Calculated properties

[LDA] PdTa3 in Pm-3n: average volume per atom = 16 Å³/atom